Simulation summary

At the DFT (LDA) level, V2RhC in P63/mmc, hexagonal shows a formation energy of -0.53 eV per atom.